First-principles data

Formula, Symmetry, Functional, Result
La2Rh2Ga, Cmce, PET-OMat-S (machine-learned potential), shear modulus (Hill average) 15.83 GPa; Young's modulus (Hill average) 44.58 GPa; Poisson's ratio (Hill average) 0.408; longitudinal speed of sound in a polycrystal 3.528 km/s; transverse speed of sound in a polycrystal 1.390 km/s; elastic Debye temperature 166.3 K
hexagonal Ta3W4N7, P-6m2, PET-MAD-S 1.6 (machine-learned potential), shear modulus (Hill average) 136.5 GPa; Young's modulus (Hill average) 354.9 GPa; elastic constant C11 492.3 GPa; elastic constant C12 188.1 GPa; elastic constant C13 183.2 GPa; elastic constant C33 578.0 GPa
monoclinic Ir3Rh3Al8, Pm, PET-MAD-S 1.6 (machine-learned potential), shear modulus (Hill average) 72.48 GPa; Young's modulus (Hill average) 189.4 GPa; highest zone-centre vibration of the computed cell 392.1 cm⁻¹; energy of mixing from Ir3Al4 and Rh3Al4 in the R-3m structure 10.45 meV/atom; Poisson's ratio (Hill average) 0.306; longitudinal speed of sound in a polycrystal 5.414 km/s
Y2VAsO8, I-4m2, SevenNet-0+D3(BJ) (machine-learned potential), shear modulus (Hill average) 47.21 GPa; Young's modulus (Hill average) 126.5 GPa; elastic constant C11 227.9 GPa; elastic constant C12 56.49 GPa; elastic constant C13 87.88 GPa; elastic constant C33 280.0 GPa
monoclinic Ga3AlSeTe5, Cm, PET-OMAD-S (machine-learned potential), shear modulus (Hill average) 18.14 GPa; Young's modulus (Hill average) 43.98 GPa; Poisson's ratio (Hill average) 0.212; longitudinal speed of sound in a polycrystal 3.053 km/s; transverse speed of sound in a polycrystal 1.845 km/s; elastic Debye temperature 196.1 K
trigonal InAlNSb, P3m1, PET-OMAD-S (machine-learned potential), shear modulus (Hill average) 15.92 GPa; Young's modulus (Hill average) 44.29 GPa; elastic constant C11 87.45 GPa; elastic constant C12 65.25 GPa; elastic constant C13 41.49 GPa; elastic constant C33 141.0 GPa
rhombohedral AcTlSe2, R-3m, MACE-MPA-0 (machine-learned potential), shear modulus (Hill average) 17.19 GPa; Young's modulus (Hill average) 43.86 GPa; elastic constant C11 62.46 GPa; elastic constant C12 20.27 GPa; elastic constant C13 21.60 GPa; elastic constant C33 45.06 GPa
hexagonal ZrAuIn, P63mc, PET-OMAD-S (machine-learned potential), shear modulus (Hill average) 43.00 GPa; Young's modulus (Hill average) 113.1 GPa; elastic constant C11 206.6 GPa; elastic constant C12 103.0 GPa; elastic constant C13 82.90 GPa; elastic constant C33 88.36 GPa